First-principles data

[PBEsol] Hg2AgAlS4 (space group I-42m): min. optical phonon freq. at Γ (imag. as negative) = 27.79 cm^-1